Calculated properties

| compound | symmetry | system | theory | remark | result |
|---|---|---|---|---|---|
| AuPdSrSi2 | I-4m2, No. 119 | (100) facet, 8.7 Å thick layer | r2SCAN | - | density of states within about 0.2 eV of the Fermi level 0.542 states/eV per atom |
| CaBa3 | P4/mmm, No. 123 | (110) facet, 6.8 Å thick layer | PBEsol | - | density of states within about 0.2 eV of the Fermi level 1.501 states/eV per atom |
| GaCa5 | P4/mmm, No. 123 | (101) facet, 10.9 Å thick layer | r2SCAN | - | density of states within about 0.2 eV of the Fermi level 0.988 states/eV per atom |
| Rh6Ca2B | Fm-3m, No. 225 | (111) facet, 4.7 Å thick layer | HSE06 | - | density of states within about 0.2 eV of the Fermi level 0.801 states/eV per atom |
| ReCaBa2O6 | I4/m, No. 87 | (100) facet, 5.9 Å thick layer | HSE06 | - | density of states within about 0.2 eV of the Fermi level 0.459 states/eV per atom |
| Al2NiRhLa | P4/nmm, No. 129 | (100) facet, 4.3 Å thick layer | PBEsol | - | density of states within about 0.2 eV of the Fermi level 0.602 states/eV per atom |
| NiCu4 | I4/mmm | - | vdW-DF2 | - | density of states within about 0.2 eV of the Fermi level 0.471 states/eV per atom |
| GaPt3 | I4/mcm, No. 140 | (101) facet, 9.0 Å thick layer | rev-vdW-DF2 | - | density of states within about 0.2 eV of the Fermi level 0.741 states/eV per atom |
| Rh2AgZn3 | Cmmm | - | HSE06 | - | density of states within about 0.2 eV of the Fermi level 0.120 states/eV per atom |
| Al6NiRh3 | P3m1, No. 156 | (11-20) facet, 8.2 Å thick layer | HSE06 | doubtful | density of states within about 0.2 eV of the Fermi level 0.403 states/eV per atom |
| AgZn2Ga | P4/mmm | - | mBEEF | - | density of states within about 0.2 eV of the Fermi level 0.262 states/eV per atom |
| MoV4 | R-3m, No. 166 | - | HSE06 | - | density of states within about 0.2 eV of the Fermi level 1.089 states/eV per atom |
| BiMnCa2O6 | C2/m, No. 12 | (010) facet, 11.1 Å thick layer | LDA | not the ground state | density of states within about 0.2 eV of the Fermi level 0.273 states/eV per atom; spin polarisation near the Fermi level 57.16 %; largest spin moment on one atom 2.889 μB |
| TiVSi4 | F222, No. 22 | (110) facet, 4.0 Å thick layer | PBEsol | - | density of states within about 0.2 eV of the Fermi level 0.717 states/eV per atom |
| CaNi4Ge6 | I-42m | (001) surface, 8.7 Å film | MVS | - | density of states within about 0.2 eV of the Fermi level 0.416 states/eV per atom |
| InTi2 | P63/mmc, No. 194 | - | HSE06 | - | density of states within about 0.2 eV of the Fermi level 0.729 states/eV per atom |
| TiVC | R3m | (11-20) surface, 7.5 Å film | PBEsol | - | density of states within about 0.2 eV of the Fermi level 0.949 states/eV per atom |
| Cu2PdSc8 | C2/m, No. 12 | (110) facet, 8.9 Å thick layer | PBEsol | - | density of states within about 0.2 eV of the Fermi level 1.451 states/eV per atom |
| Cu4Au | Immm, No. 71 | (010) facet, 3.5 Å thick layer | r2SCAN+D4 | doubtful | density of states within about 0.2 eV of the Fermi level 0.314 states/eV per atom |
| rutile VO2 | P42/mnm | (110) surface, 9.6 Å film | PBEsol | - | density of states within about 0.2 eV of the Fermi level 0.384 states/eV per atom; spin polarisation near the Fermi level 79.34 %; largest spin moment on one atom 1.266 μB |
| Ga2Zn2Au5 | - | film, in (001) orientation,, thickness ≈ 10 Å, indices referred to the ordered cell, Ag substituted for the outermost Au | PBEsol | - | density of states within about 0.2 eV of the Fermi level 0.253 states/eV per atom |
| TaNbWMo | P4mm | (110) surface, 11.3 Å film | r2SCAN | - | density of states within about 0.2 eV of the Fermi level 0.779 states/eV per atom |
| Ni4Pd3Pt | I4/mmm, No. 139 | - | PBEsol | - | density of states within about 0.2 eV of the Fermi level 1.570 states/eV per atom; spin polarisation near the Fermi level -68.61 %; shear modulus (Hill average) 88.99 GPa; Young's modulus (Hill average) 235.3 GPa; elastic constant C11 309.6 GPa; elastic constant C12 169.3 GPa |
| CuPt3 | - | film, in (110) orientation,, film thickness ~10 Å, {100}-oriented with respect to the parent cubic axes, Ti in place of the outermost Pt | r2SCAN | - | density of states within about 0.2 eV of the Fermi level 0.717 states/eV per atom; spin polarisation near the Fermi level 25.60 %; largest spin moment on one atom 1.257 μB |
| ZnRh2Ge | Fm-3m, No. 225 | (110) facet, 6.3 Å thick layer | r2SCAN | - | density of states within about 0.2 eV of the Fermi level 0.521 states/eV per atom |
| RhCr2N | R3m, No. 160 | (11-20) facet, 6.7 Å thick layer | PBEsol | doubtful | density of states within about 0.2 eV of the Fermi level 1.087 states/eV per atom; spin polarisation near the Fermi level 11.39 %; largest spin moment on one atom 1.609 μB |
| Ta3WMo2 | P4/mmm | (110) surface, 4.5 Å film | GAM | - | density of states within about 0.2 eV of the Fermi level 1.319 states/eV per atom |
| ZnRh2Ba | R3m, No. 160 | (11-20) facet, 4.4 Å thick layer | rev-vdW-DF2 | - | density of states within about 0.2 eV of the Fermi level 1.081 states/eV per atom |
| Sn2Al3CoY3 | P-62m, No. 189 | (10-10) facet, 12.4 Å thick layer | rMS-RPBEl | - | density of states within about 0.2 eV of the Fermi level 0.542 states/eV per atom |
| Ti2As | I4/mmm, No. 139 | (001) facet, 21.1 Å thick layer | LDA | - | density of states within about 0.2 eV of the Fermi level 0.939 states/eV per atom |
| SrMg2PtSi | I4mm | (100) surface, 4.4 Å film | r2SCAN+D3(BJ) | doubtful | density of states within about 0.2 eV of the Fermi level 0.424 states/eV per atom |
| NiRuY2 | Fm-3m, No. 225 | (110) facet, 7.1 Å thick layer | r2SCAN+rVV10 | doubtful | density of states within about 0.2 eV of the Fermi level 0.653 states/eV per atom |